Within GGA-PBEsol, Sr6Co2C6P5N (space group Pm) is found to have a mixing enthalpy with respect to P63/m Sr3CoC3N3 and P63/m Sr3CoC3P3 of 7.946 meV per atom. Sr3CoC3PN2 (space group Pm) was studied in SevenNet-l3i5 (machine-learned potential) (remark: doubtful: the cell and its end members may not have kept one structure), where its mixing enthalpy with respect to P63/m Sr3CoC3N3 and P63/m Sr3CoC3P3 equals 6.952 meV per atom. Within HSE, Sr3CoC3P2N (space group Pm) is found to have a mixing enthalpy with respect to P63/m Sr3CoC3N3 and P63/m Sr3CoC3P3 of 7.857 meV per atom.